DFT results

α-cristobalite SiO2(101) with 4.9 single silanols per nm², adsorbed product of the step O-SiMe3* + SiCl4 → O-SiCl3* + SiMe3Cl (earlier: SiMe3(NMe2) binds at O-H and loses NMe2 as HNMe2), coverage 0.61 per nm²
functional: r2SCAN on r2SCAN+rVV10 geometries
remark: the product may have lower forms
E_vac(with adsorbate) − E_vac(without adsorbate): -0.10 eV

interstitial Mn in amorphous SiO2, charge state +3, averaged over the lowest-energy site in each cell
functional: r2SCAN meta-GGA
remark: this method missed its lab check; a learned potential made the glass
NN distance around Mn: 1.84 angstrom

interstitial H in amorphous InGaZnO4 of low density (5.53 g/cm³), mean over sites
functional: DD-PBE0
remark: a learned potential made the glass; not checked against measurements; some of its traps are shallow in r2SCAN, and may ionise in a larger cell
relative energy of OH beside two trapped electrons with respect to the hydride (q = -1): -0.44 eV

breaking of the silicon-silicon bond in Si(OH)3-SiH3 (a molecular model of silicon) by HF under aqueous conditions, associative pathway, 6 additional explicit waters, etchant concentration 1 mol/L
functional: ωB97M-V/SMD//B3LYP-D4
remark: this method missed its lab check
reactant-complex free energy at 25 °C, referenced to the free reactants: 16.9 kJ mol⁻¹
Gibbs free energy change at 25 °C from the separated reactants to transition state 1 (Si-F bond-forming step): 54.3 kJ mol⁻¹
Gibbs free energy change for forming the intermediate adduct from the separated reactants at 25 °C: 46.3 kJ mol⁻¹
ΔG(TS2) vs. separated reactants (Si-Si breaks, H transfer, 25 °C): 71.1 kJ mol⁻¹
relative Gibbs energy of the post-reaction complex (25 °C, separated reactants as zero): -118.4 kJ mol⁻¹